Simulation summary

Mg/O co-substituted zinc-blende AlN with cation-site Mg and anion-site O fractions of 4.17% and 4.17% respectively, stress-free, one quasi-random Al46Mg2N46O2 cell | PBEsol (remark: not checked against measurements) | energy relative to the wurtzite phase: 46.8 meV per formula unit
a Ga dangling bond (backed by two As and one O) near the interface of Al2O3 on Ga-terminated GaAs(001), 0.8 Å into the GaAs from interface 1, the upper cation-terminated (001) face of GaAs against Al2O3, total charge 0, reaction: Ga-H + HF → Ga-F + H2 | r2SCAN+rVV10 (remark: one path at one site in one model; the start is hardly a minimum; not checked against measurements) | activation energy of the forward reaction: 0.01 eV